{"formula": "RhSi", "sg": "Pnma", "case": "interstitial Rh", "xc": "r2SCAN meta-GGA", "remark": "this method missed its lab check on diffusion in compounds", "Em along b [eV]": 0.89, "Qb (formation plus migration), stoichiometric composition at 300 °C [eV]": 4.21}
{"formula": "vacancy left by removing one Ru atom from the Al/Ru-terminated (112) surface of Os2Al3-type Ru2Al3", "case": "non-reconstructed surface, lowest-γ termination", "xc": "RPBE", "remark": "the same calculation in r2SCAN missed its lab check on pure metals' adatoms; a lower path may exist; this ideal face wouldn't be stable in equilibrium; uses lower magnetic states in which it wasn't relaxed", "migration energy perpendicular to [-110] [eV]": 3.46}
{"formula": "the Al adatom on Al/Ni-terminated CsCl-type NiAl(110)", "case": "ideal cut", "xc": "DFT (PBEsol)", "remark": "the same calculation in r2SCAN missed its lab check on pure metals' adatoms", "migration barrier along [001] [eV]": 0.39, "activation energy Q for [001] diffusion, formation plus migration, at exact stoichiometry and 300 °C [eV]": 1.57, "migration energy perpendicular to [001] [eV]": 0.60, "activation energy for diffusion perpendicular to [001] (formation + migration), stoichiometric crystal at 300 °C [eV]": 1.78}
{"formula": "cubic TiN (titanium nitride)", "sg": "Fm-3m, No. 225", "case": "platinum diffusing interstitially", "xc": "r2SCAN meta-GGA", "remark": "not checked against measurements", "barrier to long-range 3D migration [eV]": 0.57, "E_sol of Pt at the highest saddle point (μ_Pt = E_bulk) [eV]": 11.63, "relative energy of the true interstitial configuration, referenced to the most stable configuration with the atom on a host site [eV]": 0.24, "diffusion barrier between interstitial sites, excluding paths that rest on a host atom's site [eV]": 0.33}
{"formula": "cubic Al3Sc (scandium trialuminide)", "sg": "Pm-3m, No. 221", "case": "vacancy-assisted silver migration, substitutional on the Al site, paired with V_Al", "xc": "optB86b-vdW on r2SCAN geometries", "remark": "not checked against measurements; activation energies built on it missed their lab check", "barrier to long-range 3D migration [eV]": 1.02, "highest saddle-point energy for solute jumps, relative to the most stable solute–vacancy pair [eV]": 1.02}
{"formula": "3C-silver", "case": "v_Ag-mediated Ru_Ag diffusion, path: the lowest for long-range travel", "xc": "r2SCAN meta-GGA", "migration energy ΔEm [eV]": 1.06}
{"formula": "Ni adatom on Si-terminated fluorite NiSi2(311)", "case": "non-reconstructed surface, lowest-γ termination", "xc": "DFT (PBEsol)", "remark": "the same calculation in r2SCAN missed its lab check on pure metals' adatoms; its lowest form is Ni on Si's site plus Si adatom; a lower path may exist; a lower form of the defect may exist; this ideal face wouldn't be stable in equilibrium", "migration barrier along [0-11] [eV]": 0.76, "migration energy in the [0-11] direction referenced to the lowest metastable state on the path [eV]": 0.74, "E‡ for migration parallel to [0-11], relative to the unreconstructed defect configuration [eV]": 0.72, "migration energy perpendicular to [0-11] [eV]": 1.69, "ΔE_mig (⊥ [0-11], relative to lowest metastable state on path) [eV]": 1.64}
{"formula": "ZnTe", "sg": "F-43m", "case": "H migration by the interstitial mechanism, path: the lowest for long-range travel, charge -1", "xc": "r2SCAN meta-GGA", "remark": "not checked against measurements", "migration energy ΔEm [eV]": 0.98}
{"formula": "monoclinic HfO2", "sg": "P21/c", "case": "Sn migration by the vacancy mechanism, path: the lowest for long-range travel along one line, on Hf's site, paired with a vacancy of Hf, charge -4", "xc": "r2SCAN meta-GGA", "remark": "not checked against measurements", "migration energy ΔEm [eV]": 2.85}
{"formula": "orthorhombic TiSi2 (titanium disilicide)", "sg": "Fddd, No. 70", "case": "migration of the silicon vacancy, self-diffusion, cell setting with a < b < c", "xc": "optB86b-vdW on r2SCAN geometries", "remark": "not checked against measurements; activation energies built on it missed their lab check", "migration barrier within the (001) plane [eV]": 0.39, "upper bound on the barrier to 3D long-range migration, Em [eV]": 0.67}
{"formula": "hexagonal Ti2AlC", "sg": "P63/mmc, No. 194", "case": "cobalt diffusing interstitially", "xc": "r2SCAN meta-GGA", "remark": "not checked against measurements", "migration barrier within the (001) plane [eV]": 0.54, "upper bound on the barrier to 3D long-range migration, Em [eV]": 5.26, "E_sol of Co at the highest saddle point (μ_Co = E_bulk) [eV]": 1.28}
{"formula": "RuTi", "sg": "Pm-3m", "case": "Mo migration by the vacancy mechanism, on Ru's site, paired with a vacancy of Ru", "xc": "optB86b-vdW on r2SCAN geometries", "remark": "not checked against measurements; an upper bound; activation energies built on it missed their lab check", "barrier to long-range 3D migration [eV]": 4.13, "highest saddle-point energy for solute jumps, relative to the most stable solute–vacancy pair [eV]": 3.82}
{"formula": "diffusion of the Al vacancy along the coincidence interface of NiAl(110) with bcc Ta(110)", "case": "2:3 lattice match, 0° rotation, strains of 0.1% and 0.1% in Ta", "xc": "RPBE", "remark": "the same calculation in r2SCAN missed its lab check; an idealized interface", "migration barrier along [001] [eV]": 1.57, "migration barrier along [1-10] [eV]": 1.81, "excess migration barrier over bulk for the easiest direction [eV]": -0.07, "migration barrier in the easiest direction minus the bulk's, plus the segregation energy [eV]": -0.28}
{"formula": "cubic CoSi2 (cobalt disilicide)", "sg": "Fm-3m, No. 225", "case": "lithium diffusing interstitially", "xc": "optB86b-vdW on r2SCAN geometries", "remark": "not checked against measurements", "barrier to long-range 3D migration [eV]": 2.53, "E_sol of Li at the highest saddle point (μ_Li = E_bulk) [eV]": 2.35}
{"formula": "hcp ruthenium", "case": "hydrogen diffusing interstitially, path: the lowest for long-range travel along one line", "xc": "RPBE", "migration energy ΔEm [eV]": 0.51}
{"formula": "hexagonal VN (vanadium nitride)", "sg": "P-6m2, No. 187", "case": "vacancy-assisted cobalt migration, on the V sublattice, in a pair with one V vacancy", "xc": "r2SCAN meta-GGA", "remark": "not checked against measurements; activation energies built on it missed their lab check", "migration barrier within the (001) plane [eV]": 2.17, "upper bound on the barrier to 3D long-range migration, Em [eV]": 2.84, "highest saddle-point energy for solute jumps, relative to the most stable solute–vacancy pair [eV]": 1.74}
{"formula": "hexagonal TiB2 (titanium diboride)", "sg": "P6/mmm, No. 191", "case": "nickel diffusing interstitially", "xc": "optB86b-vdW on r2SCAN geometries", "remark": "not checked against measurements", "migration barrier within the (001) plane [eV]": 0.33, "upper bound on the barrier to 3D long-range migration, Em [eV]": 1.44}
{"formula": "wurtzite ZnO", "sg": "P63mc", "case": "Li migration by the vacancy mechanism, path: the lowest for long-range travel within one plane, on Zn's site, paired with a vacancy of Zn, charge -3", "xc": "DFT (PBEsol)", "remark": "the pair may not be bound; not checked against measurements", "migration energy ΔEm [eV]": 1.02}
{"formula": "diffusion of the Mo self-interstitial along the (114)[1-10] symmetric tilt grain boundary in C11b MoSi2", "xc": "RPBE", "remark": "not checked against measurements; a path might leave an antisite behind", "migration barrier along [1-10] [eV]": 2.23}
{"formula": "TaC", "sg": "Fm-3m", "case": "Ru migration by the vacancy mechanism, on C's site, paired with a vacancy of C", "xc": "optB86b-vdW on r2SCAN geometries", "remark": "not checked against measurements; activation energies built on it missed their lab check", "barrier to long-range 3D migration [eV]": 2.73, "highest saddle-point energy for solute jumps, relative to the most stable solute–vacancy pair [eV]": 1.56}
{"formula": "cubic Mo3Si (trimolybdenum silicide)", "sg": "Pm-3n, No. 223", "case": "silicon interstitial (Si_i)", "xc": "RPBE", "remark": "the same calculation in r2SCAN missed its lab check on diffusion in compounds; its lowest form is Si on Mo's site plus Mo interstitial; a lower path may exist; the path's top is no true saddle, so the barrier is a little low", "migration energy ΔEm [eV]": 0.54, "activation energy for diffusion (formation + migration), stoichiometric crystal at 300 °C [eV]": 6.42, "ETS with the unreconstructed defect as the energy zero [eV]": 0.06}
{"formula": "diamond-cubic Ge", "sg": "Fd-3m", "case": "Pt migration by the interstitial mechanism, path: the lowest for long-range travel, charge 0", "xc": "r2SCAN meta-GGA", "migration energy ΔEm [eV]": 0.50}
{"formula": "Au", "sg": "Fm-3m", "case": "Ti migration by the vacancy mechanism, path: the lowest for long-range travel, on Au's site, paired with a vacancy of Au", "xc": "DFT (PBEsol)", "migration energy ΔEm [eV]": 1.33}
{"formula": "diffusion of the Al vacancy along the coincidence interface of Al3Sc(111) with two sheets of graphene", "case": "lattice-matched at 3:16 surface cells with a 30° twist, mismatch strain of 1.8% and 1.8% taken up by graphene", "xc": "rev-vdW-DF2", "remark": "the same calculation in r2SCAN missed its lab check; an idealized interface", "migration barrier along [10-1] [eV]": 1.09, "migration barrier along [-12-1] [eV]": 1.09, "excess migration barrier over bulk for the easiest direction [eV]": 0.18, "migration barrier in the easiest direction minus the bulk's, plus the segregation energy [eV]": 0.04}